With r²SCAN with spin–orbit coupling, we obtain for conduction-band electrons in SrSnV2O8 [C2/c] a thermopower at 600 K for a doping level of 1e+18 cm⁻³ of -772 μV K⁻¹, a thermopower at 600 K for a doping level of 1e+19 cm⁻³ of -573 μV K⁻¹, a thermopower at 600 K for a doping level of 1e+20 cm⁻³ of -375 μV K⁻¹ and a thermopower at 600 K for a doping level of 1e+21 cm⁻³ of -176 μV K⁻¹.
With r²SCAN with spin–orbit coupling, we obtain for conduction-band electrons in HoCuPb [P63mc] (remark: The undoped crystal's own electrons and holes change the coefficient by 10 μV/K or more up to 10²¹ per cm³ at 300 K, up to 10²¹ at 600 K and up to 10²¹ at 900 K, and the second set's often at heavier doping and lower temperature too. Those values hang on the overlap, and on giving electrons and holes the same relaxation time. r2SCAN can close a real gap. In the DFT code and without spin-orbit coupling, HSE06 gives these bands no gap) a thermopower at 600 K for a doping level of 1e+18 cm⁻³ of -27 μV K⁻¹, a thermopower at 600 K for a doping level of 1e+19 cm⁻³ of -27 μV K⁻¹, a thermopower at 600 K for a doping level of 1e+20 cm⁻³ of -27 μV K⁻¹ and a thermopower at 600 K for a doping level of 1e+21 cm⁻³ of -28 μV K⁻¹.
With r²SCAN with spin–orbit coupling, we obtain for holes in SrGaSbO [P63mc] a thermopower at 600 K for a doping level of 1e+18 cm⁻³ of 472 μV K⁻¹, a thermopower at 600 K for a doping level of 1e+19 cm⁻³ of 279 μV K⁻¹ and a thermopower at 600 K for a doping level of 1e+20 cm⁻³ of 113 μV K⁻¹.
Calculations on p-type carriers in MgB4 [Pnma] with HSE06 with spin–orbit coupling yield a thermopower at 600 K for a doping level of 1e+18 cm⁻³ of 440 μV K⁻¹, a thermopower at 600 K for a doping level of 1e+19 cm⁻³ of 252 μV K⁻¹ and a thermopower at 600 K for a doping level of 1e+20 cm⁻³ of 92 μV K⁻¹.
Calculations on p-type carriers in AsS2 [P-1] with HSE06 with spin–orbit coupling yield a thermopower at 600 K for a doping level of 1e+18 cm⁻³ of 706 μV K⁻¹, a thermopower at 600 K for a doping level of 1e+19 cm⁻³ of 508 μV K⁻¹, a thermopower at 600 K for a doping level of 1e+20 cm⁻³ of 311 μV K⁻¹ and a thermopower at 600 K for a doping level of 1e+21 cm⁻³ of 128 μV K⁻¹.
With r²SCAN with spin–orbit coupling, we obtain for holes in LaYCu2O4 [P-3m1] a thermopower at 600 K for a doping level of 1e+18 cm⁻³ of 870 μV K⁻¹, a thermopower at 600 K for a doping level of 1e+19 cm⁻³ of 671 μV K⁻¹, a thermopower at 600 K for a doping level of 1e+20 cm⁻³ of 473 μV K⁻¹ and a thermopower at 600 K for a doping level of 1e+21 cm⁻³ of 276 μV K⁻¹.
Calculations on conduction-band electrons in PO2F [P212121] with r²SCAN with spin–orbit coupling yield a thermopower at 600 K for a doping level of 1e+18 cm⁻³ of -516 μV K⁻¹, a thermopower at 600 K for a doping level of 1e+19 cm⁻³ of -319 μV K⁻¹ and a thermopower at 600 K for a doping level of 1e+20 cm⁻³ of -140 μV K⁻¹.
With HSE06 with spin–orbit coupling, we obtain for p-type carriers in N2O4 [P-1] a thermopower at 600 K for a doping level of 1e+18 cm⁻³ of 762 μV K⁻¹, a thermopower at 600 K for a doping level of 1e+19 cm⁻³ of 564 μV K⁻¹, a thermopower at 600 K for a doping level of 1e+20 cm⁻³ of 366 μV K⁻¹ and a thermopower at 600 K for a doping level of 1e+21 cm⁻³ of 172 μV K⁻¹.
With HSE06 with spin–orbit coupling, we obtain for holes in ZnCl2 [P42/nmc] a thermopower at 600 K for a doping level of 1e+18 cm⁻³ of 787 μV K⁻¹, a thermopower at 600 K for a doping level of 1e+19 cm⁻³ of 589 μV K⁻¹, a thermopower at 600 K for a doping level of 1e+20 cm⁻³ of 392 μV K⁻¹ and a thermopower at 600 K for a doping level of 1e+21 cm⁻³ of 210 μV K⁻¹.
Calculations on electrons in MgCdZn2Se4 [I-42m] with r²SCAN with spin–orbit coupling yield a thermopower at 600 K for a doping level of 1e+18 cm⁻³ of -343 μV K⁻¹, a thermopower at 600 K for a doping level of 1e+19 cm⁻³ of -162 μV K⁻¹ and a thermopower at 600 K for a doping level of 1e+20 cm⁻³ of -50 μV K⁻¹.
Calculations on p-type carriers in BaZnPF [P4/nmm] with r²SCAN with spin–orbit coupling (remark: The undoped crystal's own electrons and holes change the coefficient by 10 μV/K or more up to 10¹⁸ per cm³ at 600 K and up to 10¹⁹ at 900 K, and the second set's often at heavier doping and lower temperature too. Those values hang on the gap, and on giving electrons and holes the same relaxation time. r2SCAN usually makes a gap too narrow. HSE06 gives these bands a gap of 1.19 eV) yield a thermopower at 600 K for a doping level of 1e+18 cm⁻³ of 643 μV K⁻¹, a thermopower at 600 K for a doping level of 1e+19 cm⁻³ of 468 μV K⁻¹, a thermopower at 600 K for a doping level of 1e+20 cm⁻³ of 271 μV K⁻¹ and a thermopower at 600 K for a doping level of 1e+21 cm⁻³ of 81 μV K⁻¹.
With r²SCAN with spin–orbit coupling, we obtain for conduction-band electrons in SrSi7P10 [P1] (remark: The undoped crystal's own electrons and holes change the coefficient by 10 μV/K or more up to 10¹⁸ per cm³ at 900 K, and the second set's often at heavier doping and lower temperature too. Those values hang on the gap, and on giving electrons and holes the same relaxation time. r2SCAN usually makes a gap too narrow. HSE06 gives these bands a gap of 1.36 eV) a thermopower at 600 K for a doping level of 1e+18 cm⁻³ of -558 μV K⁻¹, a thermopower at 600 K for a doping level of 1e+19 cm⁻³ of -364 μV K⁻¹, a thermopower at 600 K for a doping level of 1e+20 cm⁻³ of -193 μV K⁻¹ and a thermopower at 600 K for a doping level of 1e+21 cm⁻³ of -74 μV K⁻¹.
Calculations on p-type carriers in Ba2MgAsP [Cmc21] with HSE06 with spin–orbit coupling yield a thermopower at 600 K for a doping level of 1e+18 cm⁻³ of 608 μV K⁻¹, a thermopower at 600 K for a doping level of 1e+19 cm⁻³ of 412 μV K⁻¹, a thermopower at 600 K for a doping level of 1e+20 cm⁻³ of 234 μV K⁻¹ and a thermopower at 600 K for a doping level of 1e+21 cm⁻³ of 97 μV K⁻¹.
With r²SCAN with spin–orbit coupling, we obtain for p-type carriers in Ca2(CN2)F2 [P-3m1] (remark: The holes are so heavy that they may hop rather than move in bands, which the calculation assumes) a thermopower at 600 K for a doping level of 1e+18 cm⁻³ of 845 μV K⁻¹, a thermopower at 600 K for a doping level of 1e+19 cm⁻³ of 647 μV K⁻¹, a thermopower at 600 K for a doping level of 1e+20 cm⁻³ of 448 μV K⁻¹ and a thermopower at 600 K for a doping level of 1e+21 cm⁻³ of 251 μV K⁻¹.
Calculations on electrons in MgSc2S4 [Fd-3m] with HSE06 with spin–orbit coupling yield a thermopower at 600 K for a doping level of 1e+18 cm⁻³ of -538 μV K⁻¹, a thermopower at 600 K for a doping level of 1e+19 cm⁻³ of -344 μV K⁻¹, a thermopower at 600 K for a doping level of 1e+20 cm⁻³ of -183 μV K⁻¹ and a thermopower at 600 K for a doping level of 1e+21 cm⁻³ of -87 μV K⁻¹.
Calculations on electrons in CuAlSnS4 [Imma] with r²SCAN with spin–orbit coupling (remark: The undoped crystal's own electrons and holes change the coefficient by 10 μV/K or more up to 10¹⁹ per cm³ at 900 K, and the second set's often at heavier doping and lower temperature too. Those values hang on the gap, and on giving electrons and holes the same relaxation time. r2SCAN usually makes a gap too narrow. HSE06 gives these bands a gap of 1.46 eV) yield a thermopower at 600 K for a doping level of 1e+18 cm⁻³ of -595 μV K⁻¹, a thermopower at 600 K for a doping level of 1e+19 cm⁻³ of -404 μV K⁻¹, a thermopower at 600 K for a doping level of 1e+20 cm⁻³ of -210 μV K⁻¹ and a thermopower at 600 K for a doping level of 1e+21 cm⁻³ of -60 μV K⁻¹.
With HSE06 with spin–orbit coupling, we obtain for electrons in Sr3Ta2O8 [C2/c] a thermopower at 600 K for a doping level of 1e+18 cm⁻³ of -745 μV K⁻¹, a thermopower at 600 K for a doping level of 1e+19 cm⁻³ of -546 μV K⁻¹, a thermopower at 600 K for a doping level of 1e+20 cm⁻³ of -349 μV K⁻¹ and a thermopower at 600 K for a doping level of 1e+21 cm⁻³ of -156 μV K⁻¹.
Calculations on holes in Ba2ZrGeO6 [Fm-3m] with r²SCAN with spin–orbit coupling yield a thermopower at 600 K for a doping level of 1e+18 cm⁻³ of 816 μV K⁻¹, a thermopower at 600 K for a doping level of 1e+19 cm⁻³ of 618 μV K⁻¹, a thermopower at 600 K for a doping level of 1e+20 cm⁻³ of 420 μV K⁻¹ and a thermopower at 600 K for a doping level of 1e+21 cm⁻³ of 224 μV K⁻¹.
With r²SCAN with spin–orbit coupling, we obtain for electrons in K2TeS3 [P21/c] a thermopower at 600 K for a doping level of 1e+18 cm⁻³ of -667 μV K⁻¹, a thermopower at 600 K for a doping level of 1e+19 cm⁻³ of -469 μV K⁻¹, a thermopower at 600 K for a doping level of 1e+20 cm⁻³ of -269 μV K⁻¹ and a thermopower at 600 K for a doping level of 1e+21 cm⁻³ of -57 μV K⁻¹.
Calculations on conduction-band electrons in BiRe2O6 [C2/c] with HSE06 with spin–orbit coupling yield a thermopower at 600 K for a doping level of 1e+18 cm⁻³ of -13 μV K⁻¹, a thermopower at 600 K for a doping level of 1e+19 cm⁻³ of -13 μV K⁻¹, a thermopower at 600 K for a doping level of 1e+20 cm⁻³ of -12 μV K⁻¹ and a thermopower at 600 K for a doping level of 1e+21 cm⁻³ of -5 μV K⁻¹.
With r²SCAN with spin–orbit coupling, we obtain for p-type carriers in SrZrO3 [Cmcm] a thermopower at 600 K for a doping level of 1e+18 cm⁻³ of 812 μV K⁻¹, a thermopower at 600 K for a doping level of 1e+19 cm⁻³ of 614 μV K⁻¹, a thermopower at 600 K for a doping level of 1e+20 cm⁻³ of 416 μV K⁻¹ and a thermopower at 600 K for a doping level of 1e+21 cm⁻³ of 230 μV K⁻¹.
With r²SCAN with spin–orbit coupling, we obtain for holes in YSc2N3 [P-3m1] (remark: The undoped crystal's own electrons and holes change the coefficient by 10 μV/K or more up to 10¹⁹ per cm³ at 600 K and up to 10²⁰ at 900 K, and the second set's often at heavier doping and lower temperature too. Those values, of which some even have their sign reversed, hang on the gap, and on giving electrons and holes the same relaxation time. r2SCAN usually makes a gap too narrow. HSE06 gives these bands a gap of 0.91 eV) a thermopower at 600 K for a doping level of 1e+18 cm⁻³ of -19 μV K⁻¹, a thermopower at 600 K for a doping level of 1e+19 cm⁻³ of 348 μV K⁻¹, a thermopower at 600 K for a doping level of 1e+20 cm⁻³ of 210 μV K⁻¹ and a thermopower at 600 K for a doping level of 1e+21 cm⁻³ of 74 μV K⁻¹.
With r²SCAN with spin–orbit coupling, we obtain for electrons in Sr4Nb2O9 [P63/m] a thermopower at 600 K for a doping level of 1e+18 cm⁻³ of -727 μV K⁻¹, a thermopower at 600 K for a doping level of 1e+19 cm⁻³ of -529 μV K⁻¹, a thermopower at 600 K for a doping level of 1e+20 cm⁻³ of -333 μV K⁻¹ and a thermopower at 600 K for a doping level of 1e+21 cm⁻³ of -148 μV K⁻¹.
Calculations on p-type carriers in tetragonal ZrOS [P4/nmm] with HSE06 with spin–orbit coupling yield a thermopower at 600 K for a doping level of 1e+18 cm⁻³ of 568 μV K⁻¹, a thermopower at 600 K for a doping level of 1e+19 cm⁻³ of 373 μV K⁻¹, a thermopower at 600 K for a doping level of 1e+20 cm⁻³ of 198 μV K⁻¹ and a thermopower at 600 K for a doping level of 1e+21 cm⁻³ of 68 μV K⁻¹.
Calculations on p-type carriers in BaSr2Ti2O7 [I4/mmm] with HSE06 with spin–orbit coupling yield a thermopower at 600 K for a doping level of 1e+18 cm⁻³ of 764 μV K⁻¹, a thermopower at 600 K for a doping level of 1e+19 cm⁻³ of 567 μV K⁻¹, a thermopower at 600 K for a doping level of 1e+20 cm⁻³ of 373 μV K⁻¹ and a thermopower at 600 K for a doping level of 1e+21 cm⁻³ of 206 μV K⁻¹.
With HSE06 with spin–orbit coupling, we obtain for electrons in MgGa2GeN4 [I-42m] a thermopower at 600 K for a doping level of 1e+18 cm⁻³ of -391 μV K⁻¹, a thermopower at 600 K for a doping level of 1e+19 cm⁻³ of -202 μV K⁻¹ and a thermopower at 600 K for a doping level of 1e+20 cm⁻³ of -65 μV K⁻¹.
With r²SCAN with spin–orbit coupling, we obtain for electrons in Ca4Al6O12Te [I-43m] a thermopower at 600 K for a doping level of 1e+18 cm⁻³ of -465 μV K⁻¹, a thermopower at 600 K for a doping level of 1e+19 cm⁻³ of -270 μV K⁻¹ and a thermopower at 600 K for a doping level of 1e+20 cm⁻³ of -104 μV K⁻¹.
Calculations on p-type carriers in BaAgGaF6 [P312] with HSE06 with spin–orbit coupling (remark: The holes are so heavy that they may hop rather than move in bands, which the calculation assumes) yield a thermopower at 600 K for a doping level of 1e+18 cm⁻³ of 866 μV K⁻¹, a thermopower at 600 K for a doping level of 1e+19 cm⁻³ of 667 μV K⁻¹, a thermopower at 600 K for a doping level of 1e+20 cm⁻³ of 469 μV K⁻¹ and a thermopower at 600 K for a doping level of 1e+21 cm⁻³ of 269 μV K⁻¹.
Calculations on electrons in Na2SO4 [Cmcm] with HSE06 with spin–orbit coupling yield a thermopower at 600 K for a doping level of 1e+18 cm⁻³ of -499 μV K⁻¹, a thermopower at 600 K for a doping level of 1e+19 cm⁻³ of -304 μV K⁻¹ and a thermopower at 600 K for a doping level of 1e+20 cm⁻³ of -128 μV K⁻¹.
With r²SCAN with spin–orbit coupling, we obtain for p-type carriers in Sn3O4 [Pbam] (remark: The undoped crystal's own electrons and holes change the coefficient by 10 μV/K or more up to 10¹⁸ per cm³ at 900 K, and the second set's often at heavier doping and lower temperature too. Those values hang on the gap, and on giving electrons and holes the same relaxation time. r2SCAN usually makes a gap too narrow. HSE06 gives these bands a gap of 1.77 eV) a thermopower at 600 K for a doping level of 1e+18 cm⁻³ of 636 μV K⁻¹, a thermopower at 600 K for a doping level of 1e+19 cm⁻³ of 438 μV K⁻¹, a thermopower at 600 K for a doping level of 1e+20 cm⁻³ of 245 μV K⁻¹ and a thermopower at 600 K for a doping level of 1e+21 cm⁻³ of 82 μV K⁻¹.
Calculations on holes in K2C2O4·H2O [C2/c] with HSE06 with spin–orbit coupling (remark: The holes are so heavy that they may hop rather than move in bands, which the calculation assumes) yield a thermopower at 600 K for a doping level of 1e+18 cm⁻³ of 834 μV K⁻¹, a thermopower at 600 K for a doping level of 1e+19 cm⁻³ of 635 μV K⁻¹, a thermopower at 600 K for a doping level of 1e+20 cm⁻³ of 437 μV K⁻¹ and a thermopower at 600 K for a doping level of 1e+21 cm⁻³ of 238 μV K⁻¹.
Calculations on holes in LaAgSeS [R-3m] with HSE06 with spin–orbit coupling yield a thermopower at 600 K for a doping level of 1e+18 cm⁻³ of 730 μV K⁻¹, a thermopower at 600 K for a doping level of 1e+19 cm⁻³ of 532 μV K⁻¹, a thermopower at 600 K for a doping level of 1e+20 cm⁻³ of 334 μV K⁻¹ and a thermopower at 600 K for a doping level of 1e+21 cm⁻³ of 147 μV K⁻¹.